Computed values

With PBEsol, we obtain for Cl4 Hg1 In2 Pb1 (C2/m, #12) (remark: doubtful: it relaxed to a cell whose proportions differ from the given one's by over 8%; without LO-TO splitting) a highest-frequency Γ mode without LO–TO splitting of 198 cm⁻¹.

With PET-OMAD-S (machine-learned potential), we obtain for Bi1 K1 Se1 Te1 (R3m, #160) (remark: without LO-TO splitting) a highest-frequency Γ mode without LO–TO splitting of 143 cm⁻¹.

With PBEsol, we obtain for Sc3RuPt2 (P-3m1) (remark: without LO-TO splitting) a highest-frequency Γ mode without LO–TO splitting of 258 cm⁻¹.

Calculations on Co3 Ni4 Pt2 (C2/m, #12) with PBEsol (remark: without LO-TO splitting) yield a highest-frequency Γ mode without LO–TO splitting of 254 cm⁻¹.